a-Al₂O₃ with an OH site density of 7.2 sites/nm², bis(ethylcyclopentadienyl)ruthenium adsorbed on a full inhibitor layer of (dimethylamino)trimethylsilane (bound by SiMe3(NMe2) + H* → SiC3H9* + C2H7N; 2.7 per nm²), less one molecule per cell,, 1.11 nm² supercell, gas pressure 10 Pa by transition-state theory on HSE06-D3(BJ)//r2SCAN+rVV10 (remark: not checked against measurements; one patch of a glass that a learned potential made; the slab has a lower form; with estimated vibrations) → common logarithm of the fraction of sites occupied by the intact molecule at equilibrium at 250 °C, disregarding reactions -5.1
a-InGaZnO (In:Ga:Zn = 3:1:1) with one O atom replaced by F, In–O bond distances of 2.06, 2.06 and 2.17 Å at this oxygen site before the defect is introduced by DFT-r2SCAN (remark: a learned potential made the glass; not checked against measurements; one site in one model) → reaction energy Er for occupying the vacant O site from ½F₂ (charge state going from 0 to +1, electron chemical potential at the CBM, negative if downhill) -4.17 eV, reaction energy Er for occupying the vacant O site from ½F₂ (charge state going from +2 to +1, electron chemical potential at the CBM, negative if downhill) -4.40 eV
LuRh₃B₂ (P6/mmm, #191), orientation-averaged, single crystal, diffuse surface scattering (p = 0) by PBEsol + a Boltzmann size-effect model (remark: not checked against measurements; its bulk resistivity comes from a calculation that missed its lab check) → line resistivity at 295 K (5 nm CD, aspect ratio 1) 119 μΩ-cm, line resistivity at 295 K (10 nm CD, aspect ratio 1) 88.2 μΩ-cm, line resistivity at 295 K (20 nm CD, aspect ratio 1) 72.9 μΩ-cm, line resistivity at 295 K (50 nm CD, aspect ratio 1) 64.2 μΩ-cm
single Pb adatom on free-standing pristine graphene by HSE06+rVV10 on r2SCAN+rVV10 geometries (remark: not checked against measurements) → through-sheet diffusion barrier from where the atom lands 13.30 eV
clean C54-TiSi₂(001), C atom (bonded to H, 2 C and Ru, and to Ti of the surface; C-C 1.44 Å, C-Ru 2.22 Å, C-surface Ti 2.52 Å) of intact adsorbed RuCp2, θ = 0.64 nm⁻² by r2SCAN on r2SCAN+rVV10 geometries (remark: the thin slab distorts; the surface is metastable, as it has a lower form; partly dissociated, with a bond stretched by over 18%) → ground-state QTAIM charge of C -0.34 e, C Bader charge (core-hole state, incl. hole charge) -1.28 e, Bader electrons gained by the adsorbate upon core-hole creation (overestimates the charge transfer) 0.71
a 3-atom Bi cluster on Si(111), with one H on each top Si atom, unreacted with the surface by rev-vdW-DF2 (remark: the same calculation in r2SCAN+rVV10 missed its lab check) → energy of the heaped or upright form less the flat-lying form 0.04 eV
amorphous In-Zn-O with In:Zn = 5:1, O atom (bonded to 4 In; 3.87 Å from the defect) at interstitial H (charge +1; as a hydroxyl; nearest metals In at 2.6 Å, In at 2.7 Å, In at 2.7 Å, In at 2.8 Å and In at 3.0 Å) by DFT-r2SCAN (remark: not checked against measurements; a learned potential made the glass; without the cell's charged background, about 0.2 eV higher per unit of positive charge; with the core hole its sign may differ) → O 1s binding energy shift without final-state effects, relative to the O average in the defect-free film 0.64 eV, initial-state O 1s core-level shift (CLS) from the same atom's binding energy in the pristine structure 0.00 eV
amorphous Ga₂O₃, O atom (bonded to 4 Ga; 2.96 Å from the defect) at an O vacancy holding one H (charge +1; as H on metal; the missing O was bonded to 3 Ga; nearest metals Ga at 1.9 Å, Ga at 2.2 Å, Ga at 2.3 Å, Ga at 3.3 Å and Ga at 3.7 Å) by LAK on r2SCAN geometries (remark: such values missed their lab check; a learned potential made the glass) → C_Q (e²qQ/h) of ¹⁷O 2.41 MHz